DFT results

| crystal | space group | case | functional | remark | specific surface energy [J/m^2] |
|---|---|---|---|---|---|
| V6AuAl | Pm-3 | (110) surface | r2SCAN | - | 2.53 |
| cubic CoPd6Cu | #225 | (331) slab | r2SCAN | - | 1.71 |
| Zr3GaO | Cmcm | (010) surface | LDA | - | 1.90 |
| orthorhombic Ag2GeTe2S | #36 | (201) slab | r2SCAN+rVV10 | perhaps lowered by a distortion | 0.34 |
| Sc2Al | P63/mmc | (10-12) surface | r2SCAN | - | 1.43 |
| Ti5CN4 | R-3m | (10-17) surface | r2SCAN+rVV10 | - | 2.26 |
| calcium-ferrite-type CaGa2O4 | Pnma | (011) surface | r2SCAN+rVV10 | - | 1.76 |
| β1-Mg3In | - | (10-11) slab | r2SCAN | - | 0.62 |
| hexagonal Sr3CoN3 | #176 | (0001) slab | r2SCAN | - | 0.72 |
| murdochite-type Mg6MnO8 | - | (211) slab | r2SCAN+U+rVV10 | - | 2.52 |
| monoclinic NaSrBO3 (sodium strontium orthoborate) | #14 | (001) slab | r2SCAN | - | 0.69 |
| monoclinic InGa7N8 | #8 | (023) slab | r2SCAN | - | 1.81 |
| orthorhombic Sc3Sn7 | #65 | (131) slab | r2SCAN | - | 0.68 |
| rhombohedral GdAgSe2 | #166 | (0001) slab | r2SCAN | - | 0.26 |
| orthorhombic LiNb2O5 | #63 | (100) slab | r2SCAN | - | 0.84 |
| tetragonal Be8Sn7GeAs16 | #82 | (105) slab | r2SCAN | - | 0.90 |